DFT results

Co2PtSi6 [I4/mmm] was studied in DFT-PBE, where its softest optical mode frequency at q = 0 (negative if unstable) equals 102.9 cm^-1.
Within SevenNet-l3i5 (machine-learned potential), Pb2ZrTiO6 [Amm2] is found to have a softest optical mode frequency at q = 0 (negative if unstable) of 21.02 cm^-1.
Within DFT-PBE, cubic K2SnBr6 ((110)-plane biaxial strain: -1%) is found to have a softest optical mode frequency at q = 0 (negative if unstable) of -32.44 cm^-1.
rhombohedral GaLaO3 [R-3c] (+1.2% biaxial strain in the (0001) plane) was studied in DFT-PBE, where its softest optical mode frequency at q = 0 (negative if unstable) equals 45.50 cm^-1.
ordered GaSe0.5S0.5 [R3m] (+1.12% [1-100]/[0001] shear strain) was studied in PBE+D3(BJ), where its softest optical mode frequency at q = 0 (negative if unstable) equals 62.24 cm^-1.
Within DFT-PBEsol, Mg4HfSiO8 [F-43m] is found to have a softest optical mode frequency at q = 0 (negative if unstable) of 149.2 cm^-1, a direction-averaged optical dielectric constant of 3.342, a n_∞ (orientational average) of 1.828 and an optical anisotropy Δn (n_e − n_o) of 0.000.
Within PBE+D3, monoclinic InSe [C2/m] (remark: doubtful: it relaxed to a cell whose proportions differ from the given one's by over 8%) is found to have a softest optical mode frequency at q = 0 (negative if unstable) of 55.98 cm^-1.
Within PET-OMat-S (machine-learned potential), a two-dimensional (2D) nanosheet of BiCl3 is found to have a softest optical mode frequency at q = 0 (negative if unstable) of 40.31 cm^-1.
Within SevenNet-0 (machine-learned potential), Hf3NbO8 [Pmm2] is found to have a softest optical mode frequency at q = 0 (negative if unstable) of 66.43 cm^-1.
NbW [Cmmm] (-0.75% uniaxial strain along [010]) was studied in DFT-PBEsol, where its softest optical mode frequency at q = 0 (negative if unstable) equals 165.9 cm^-1.
In the lab, SrF2 (Fm-3m) shows an electronic permittivity of 2.07 (fluorite, 80 K) and a refractive index of 1.459 (at 300 nm). Within DFT-PBEsol, cubic SrF2 [Fm-3m] is found to have a softest optical mode frequency at q = 0 (negative if unstable) of 216.7 cm^-1, a direction-averaged optical dielectric constant of 2.280, a n_∞ (orientational average) of 1.510 and an optical anisotropy Δn (n_e − n_o) of 0.000.
cubic NaTaO3 [Pm-3m] (+3% (001) biaxial strain, out-of-plane dimension fixed) was studied in SevenNet-0 (machine-learned potential), where its softest optical mode frequency at q = 0 (negative if unstable) equals -208.2 cm^-1.
LaCu2 [P6/mmm] was studied in DFT (LDA), where its softest optical mode frequency at q = 0 (negative if unstable) equals 119.0 cm^-1.
LiBaAs [P-6m2] was studied in DFT-PBE, where its softest optical mode frequency at q = 0 (negative if unstable) equals 76.10 cm^-1.
Within MACE-MPA-0 (machine-learned potential), CsYHf2O6 [P4/mmm] is found to have a softest optical mode frequency at q = 0 (negative if unstable) of -156.4 cm^-1.
Within DFT (LDA), ordered In0.25Ga0.75Se [P3m1] ((0001)-plane biaxial strain: -1.5%) is found to have a softest optical mode frequency at q = 0 (negative if unstable) of 23.15 cm^-1.